Computed values

DFT (r2SCAN) run on Zn2MgSe3 in P3m1, point defect Va(Mg)⁰, 24-atom cell, chemical potentials of the pure elements finished: formation energy = 5.15 eV
DFT (PBEsol) run on hcp ruthenium, point defect Va(Ru)⁰, 36-atom cell, chemical potentials of the pure elements finished: formation energy = 3.06 eV
SevenNet-l3i5 (machine-learned potential) run on TiZr2HfO8 in Cmmm, point defect Va(O)⁰ (next to 1 Ti and 2 Zr), 24-atom cell, chemical potentials of the pure elements finished: formation energy = 5.85 eV
MACE-MPA-0 (machine-learned potential) run on AlCdTi4C2 in P-6m2, point defect C(Al)⁰, 32-atom cell, chemical potentials of the pure elements finished: formation energy = 3.45 eV